First-principles data

We ran PBEsol on CrN (P-6m2) and found that its density of states within about 0.2 eV of the Fermi level is 0.669 states/eV per atom and its mean Fermi velocity is 3.456 10⁵ m/s.

When HfPtSe<sub>4</sub> (C2/m) is calculated with PBE+D3(BJ) (remark: doubtful), the density of states within about 0.2 eV of the Fermi level is 0.139 states/eV per atom.